Computed values

When Mg6ScY2 (space group P6/mmm, No. 191) is calculated with DFT-r2SCAN, the interband contribution to ε_2 at 0.5 eV is 54, the interband contribution to ε_2 at 0.75 eV is 53, the interband contribution to ε_2 at 1 eV is 38, the interband contribution to ε_2 at 1.25 eV is 25, the interband contribution to ε_2 at 1.5 eV is 17 and the interband contribution to ε_2 at 2 eV is 14. We ran r2SCAN+rVV10 on SbSeTe2Y4 (space group P2/m, No. 10) and found that its interband contribution to ε_2 at 3 eV is 5.4 and its interband contribution to ε_2 at 5 eV is 8.6. We ran DFT-r2SCAN on Sr2AuZn4Al3 (space group P-4m2) and found that its interband contribution to ε_2 at 0.5 eV is 82, its interband contribution to ε_2 at 0.75 eV is 41, its interband contribution to ε_2 at 1 eV is 27, its interband contribution to ε_2 at 1.25 eV is 22, its interband contribution to ε_2 at 1.5 eV is 18 and its interband contribution to ε_2 at 2 eV is 18. We ran DFT-r2SCAN on La3Ag2Al7 (space group R-3m) and found that its interband contribution to ε_2 at 3 eV is 15 and its interband contribution to ε_2 at 5 eV is 8.0. We ran DFT-r2SCAN on Cu4HfSc2Si4 (space group Immm, No. 71) and found that its interband contribution to ε_2 at 0.5 eV is 35, its interband contribution to ε_2 at 0.75 eV is 25, its interband contribution to ε_2 at 1 eV is 22, its interband contribution to ε_2 at 1.25 eV is 25, its interband contribution to ε_2 at 1.5 eV is 20 and its interband contribution to ε_2 at 2 eV is 19. When SmFe4P12 (space group Im-3) is calculated with DFT-r2SCAN, the interband contribution to ε_2 at 3 eV is 17 and the interband contribution to ε_2 at 5 eV is 19. We ran DFT-r2SCAN on Au4Mg2SrY (space group R-3m, No. 166) and found that its interband contribution to ε_2 at 3 eV is 5.9 and its interband contribution to ε_2 at 5 eV is 4.6. We ran DFT-r2SCAN on Pd4Se (space group Fdd2, No. 43) and found that its interband contribution to ε_2 at 3 eV is 13 and its interband contribution to ε_2 at 5 eV is 4.6. When Mo3Te3Tl (space group P63/m, No. 176) is calculated with r2SCAN+rVV10, the interband contribution to ε_2 at 0.5 eV is 0.04, the interband contribution to ε_2 at 0.75 eV is 0.80, the interband contribution to ε_2 at 1 eV is 1.5, the interband contribution to ε_2 at 1.25 eV is 4.6, the interband contribution to ε_2 at 1.5 eV is 6.3 and the interband contribution to ε_2 at 2 eV is 13. When Mn (space group Im-3m) is calculated with DFT-r2SCAN, the interband contribution to ε_2 at 0.5 eV is 9.3, the interband contribution to ε_2 at 0.75 eV is 4.7, the interband contribution to ε_2 at 1 eV is 2.8, the interband contribution to ε_2 at 1.25 eV is 4.4, the interband contribution to ε_2 at 1.5 eV is 5.1 and the interband contribution to ε_2 at 2 eV is 8.1. We ran DFT-r2SCAN on Y3MgAg2 (space group P4/mmm) and found that its interband contribution to ε_2 at 3 eV is 6.7 and its interband contribution to ε_2 at 5 eV is 4.2. We ran DFT-r2SCAN on Al2Ni3V (space group P4/mmm, No. 123) and found that its interband contribution to ε_2 at 3 eV is 14 and its interband contribution to ε_2 at 5 eV is 10. When Mo5V4 (space group C2/m, No. 12) is calculated with DFT-r2SCAN, the interband contribution to ε_2 at 3 eV is 22 and the interband contribution to ε_2 at 5 eV is 16. We ran DFT-r2SCAN on Co3MgTi2 (space group P4/mmm, No. 123) and found that its interband contribution to ε_2 at 3 eV is 23 and its interband contribution to ε_2 at 5 eV is 9.5. We ran DFT-r2SCAN on CaAu (space group Cmcm) and found that its interband contribution to ε_2 at 3 eV is 7.3 and its interband contribution to ε_2 at 5 eV is 4.7. We ran DFT-r2SCAN on MnCoRuAl (space group F-43m) and found that its interband contribution to ε_2 at 0.5 eV is 57, its interband contribution to ε_2 at 0.75 eV is 31, its interband contribution to ε_2 at 1 eV is 23, its interband contribution to ε_2 at 1.25 eV is 22, its interband contribution to ε_2 at 1.5 eV is 23 and its interband contribution to ε_2 at 2 eV is 27.